crystal	space group	system	theory	remark	specific surface energy [J/m^2]	expt.
ordered AlAs0.25Sb0.75	Cm, #8	(010) surface, film thickness 4.3 Å	TPSS	doubtful: it includes the strain energy of another functional's geometry	0.47	-
zinc-blende InP	-	(110) surface, film thickness 10.5 Å	PBE+D3(BJ)	doubtful: it includes the strain energy of another functional's geometry	0.81	surface energy 0.86 J/m² ((110) face, fracture surface energy)
galena (PbS)	Fm-3m	(110) surface, 8.5 Å film	revPBE	doubtful: it includes the strain energy of another functional's geometry	0.14	-
TiS	P-6m2	(11-20) surface, 11.3 Å film	PET-OMAD-S (machine-learned potential)	-	1.77	-
Pd1 Th1	Pnma, #62	(001) surface, film thickness 14.5 Å	DFT-r2SCAN	-	1.44	-
Co1 Ir1 Ru1	P3m1, #156	(11-20) surface, film thickness 3.9 Å	MACE-MPA-0 (machine-learned potential)	-	2.62	-
F6 K2 Ti1	P-3m1, #164	(10-10) surface, film thickness 19.8 Å	SevenNet-0 (machine-learned potential)	-	0.20	-
Bi1 In2 Sb1	R3m, #160	(11-20) surface, film thickness 9.5 Å	DFT-PBE	-	0.29	-
rock-salt PbSe	Fm-3m	(001) surface, 9.2 Å film	PW91	doubtful: it includes the strain energy of another functional's geometry	0.21	-
ordered ZnS0.5Se0.5	P3m1, #156	(11-20) surface, film thickness 3.9 Å	PET-OMat-S+D3(BJ) (machine-learned potential)	-	0.48	-
ordered InP0.8As0.2	Imm2, #44	(100) surface, film thickness 4.2 Å	MACE-MPA-0+D3(BJ) (machine-learned potential)	-	0.66	-
IrCoCdSi	P4mm	(110) surface, 8.0 Å film	optB88-vdW	doubtful: it includes the strain energy of another functional's geometry	1.72	-
ordered Cd0.5Zn0.5O	P3m1, #156	(11-20) surface, film thickness 6.7 Å	SevenNet-0 (machine-learned potential)	-	0.59	-
ordered InP0.5As0.5	R3m, #160	(11-20) surface, film thickness 4.3 Å	PBE+D3(BJ)	doubtful: it includes the strain energy of another functional's geometry	0.59	-
Y2C electride	R-3m	(11-20) surface, 8.9 Å film	DFT-PBEsol	-	1.42	-
C54-TiSi2	-	(001) surface, film thickness 8.5 Å	PET-OMat-S (machine-learned potential)	-	1.70	-
N3 Ti2 Zr1	P-3m1, #164	(10-10) surface, film thickness 5.3 Å	DFT-PBEsol	-	2.98	-
AlYO3	P3m1	(11-20) surface, 5.0 Å film	DFT-PBEsol	-	0.43	-
P2 Zn1	P4_12_12, #92	(001) surface, film thickness 13.8 Å	PET-OMat-S (machine-learned potential)	-	0.47	-
Fe1 Mn1	Pm-3m, #221	(110) surface, film thickness 5.9 Å	DFT-PBEsol	-	3.15	-
ordered Hf0.5Ti0.5C	P4/mmm, #123	(110) surface, film thickness 6.7 Å	DFT-PBEsol	-	1.87	-
C1 Ge2 Si2 Sn1	Cm, #8	(010) surface, film thickness 5.5 Å	r2SCAN+D3(BJ)	doubtful: it includes the strain energy of another functional's geometry	1.13	-
Ag3Cd	Pnnm	(100) surface, 7.5 Å film	MACE-MPA-0 (machine-learned potential)	-	0.67	-
B2 ZrRu	Pm-3m	(110) surface, 13.7 Å film	DFT-r2SCAN	-	2.26	-
trigonal BaSi2	-	(11-20) surface, film thickness 6.1 Å	DFT-PBEsol	-	0.66	-
Co1 Pd1	P-3m1, #164	(10-10) surface, film thickness 4.5 Å	MEAM (force field)	-	1.70	-
millerite-type NiSe	-	(11-20) surface, film thickness 4.9 Å	SevenNet-0 (machine-learned potential)	-	0.34	-
Fe3 Mn1 Ni1 Pt1	P4mm, #99	(110) surface, film thickness 3.6 Å	MACE-MPA-0 (machine-learned potential)	-	2.09	-
Ge1 Si1 W1	I4mm, #107	(100) surface, film thickness 4.9 Å	DFT-PBEsol	-	2.42	-
As2 In3 P1	P3m1, #156	(11-20) surface, film thickness 4.3 Å	DFT-PBE	-	0.38	-
Pb4SnSe5	I4/mmm	(110) surface, 12.1 Å film	vdW-DF-cx	doubtful: it includes the strain energy of another functional's geometry	0.41	-
Cd2SSe	P3m1	(11-20) surface, 8.6 Å film	PBEsol+D3(BJ)	doubtful: it includes the strain energy of another functional's geometry	0.51	-